Simulation summary

| Crystal | Space group | System | Theory | Remark | Formation energy [eV] |
|---|---|---|---|---|---|
| Mg2NbRh4In intermetallic | P4/mmm | neutral Vac_{Rh}, pure-element reservoirs, 32-atom supercell | SOGGA | doubtful: it includes the strain energy of another functional's geometry | 2.13 |
| Mg4ZrNb3N8 | R-3m | neutral N vacancy (next to 3 Mg, 2 Nb and 1 Zr), 32-atom cell, from the pure elements | r2SCAN+SOC | doubtful: it includes the strain energy of another functional's geometry | 3.40 |
| Ga7AlAs7Sb | R3m | neutral Al-on-As antisite (site 3 of 7), 48-atom cell, from the pure elements | r2SCAN+D4 | doubtful: it includes the strain energy of another functional's geometry | 3.69 |
| Al2BAs3 | Imm2 | neutral B_{i}, pure-element reservoirs, 30-atom supercell | MS1 | doubtful: it includes the strain energy of another functional's geometry | 2.29 |
| PtAu8Ag6 intermetallic | R-3 | neutral Pt_{Au} (next to 5 Ag, 7 Au and 1 Pt), pure-element reservoirs, 30-atom supercell | DFT-r2SCAN | - | 0.18 |
| Pb8S4Se3Te | P-1 | neutral Te-on-Pb antisite (site 1 of 4), 32-atom cell, from the pure elements | optB88-vdW | doubtful: it includes the strain energy of another functional's geometry | 2.15 |
| InGa2N2As | P3m1 | neutral Ga vacancy (next to 4 As), 48-atom cell, from the pure elements | DFT (LDA) | doubtful: it includes the strain energy of another functional's geometry | -0.07 |
| K2NbCl6 (potassium niobium chloride) | P4/mnc | neutral Vac_{Cl} (1-fold site), pure-element reservoirs, 36-atom supercell | SevenNet-l3i5 (machine-learned potential) | - | 2.16 |
| Pd9CuIn2 intermetallic | P4/mmm | neutral Cu_{Pd} (site 2 of 4), pure-element reservoirs, 24-atom supercell | PET-MAD-S 1.6 (machine-learned potential) | - | 0.26 |
| ScInGaN3 | P3m1 | neutral Ga vacancy (site 1 of 2), 36-atom cell, from the pure elements | DFT-r2SCAN | - | 6.77 |
| Fe2Si3 (iron silicide) | P-3m1 | neutral Vac_{Si} (6-fold site), Si-rich limit, 30-atom supercell | DFT-r2SCAN | - | 1.38 |
| TiCoAl intermetallic | Cmcm | neutral Vac_{Al}, pure-element reservoirs, 36-atom supercell | r2SCAN+rVV10 | - | 3.25 |
| MgInBi intermetallic | F-43m | neutral Bi_{i}, pure-element reservoirs, 24-atom supercell | DFT-HSE06 | doubtful: it includes the strain energy of another functional's geometry | 1.49 |
| CuInHfO4 (copper indium hafnium oxide) | Pmc21 | neutral Vac_{Hf}, pure-element reservoirs, 28-atom supercell | DFT-HSE06 | doubtful: it includes the strain energy of another functional's geometry | 10.09 |
| ordered YTe0.5Se0.5 | R3m | neutral Vac_{Y} (site 2 of 2), pure-element reservoirs, 28-atom supercell | DFT-HSE06 | doubtful: it includes the strain energy of another functional's geometry | 1.66 |
| Sc2AsSe | P4/mmm | neutral As_{Sc} (next to 4 As and 2 Se), pure-element reservoirs, 32-atom supercell | SevenNet-l3i5 (machine-learned potential) | - | 3.83 |